Sr₂PbCl₆ [P4₂/mnm]
functional: r²SCAN+rVV10
mean atomic volume: 33 Å³/atom